Computed values

1. polar orthorhombic Hf0.5Zr0.5O2 (space group 29) with a cation-site Te fraction of 12.5%, cell and ions relaxed to zero stress, single Hf14Zr14Te4O64 SQS cell, single-domain state, 1 along the long axis, 3 along P measured from the fluorite phase: DFT (LDA) (remark: not checked against measurements; functionals disagree widely) piezoelectric stress constant e33 -1.03 C m⁻²
2. polar orthorhombic (Pca21) ZrO2 with Mg on 3.12% of the cation sites and compensating vacancies on 1.56% of the O sites, (001) film at 0% biaxial strain, one quasi-random Zr31MgO63 cell, single domain, axis 1 the long one and 3 along the polarization as counted from fluorite: DFT-r2SCAN (remark: not checked against measurements) piezoelectric stress constant e33 -1.31 C m⁻², piezoelectric stress constant e31 -1.78 C m⁻², piezoelectric stress constant e32 -1.83 C m⁻², piezoelectric stress constant e15 -0.29 C m⁻², piezoelectric stress constant e24 0.70 C m⁻²